Calculated properties

When ordered Zn1.5Hg0.5WO4 in P1, No. 1 is calculated with PBEsol (remark: doubtful: the cell and its end members may not have kept one structure), the ΔH_mix relative to Zn2WO4 (C2/c) and Hg2WO4 (C2/c) is -44.11 meV per atom.

When ordered Zn0.5Hg1.5WO4 in P1, No. 1 is calculated with N12-SX (remark: doubtful: it includes the strain energy of another functional's geometry), the ΔH_mix relative to Zn2WO4 (C2/c) and Hg2WO4 (C2/c) is -53.83 meV per atom.